Calculated properties

crystal	space group	case	functional	quadrupole splitting (QS) at the Au site [mm/s]	V_zz(Au) [×10²¹ V/m²]	EFG asymmetry parameter η at the Au site
Sr₃Au₂Al₄	C2/m	Au-197 Mossbauer data	r²SCAN	4.11	38.0	0.35